DFT results

| compound | symmetry | case | method | result |
|---|---|---|---|---|
| LuCuAl | P31m | - | r²SCAN | unit-cell parameter a 7.004 Å; unit cell dimension c 3.784 Å |
| TaMoN (tantalum molybdenum nitride) | Cm, No. 8 | (010) surface, 4.4 Å film | PET-OMAD-S (machine-learned potential) | surface formation energy 2.85 J m⁻² |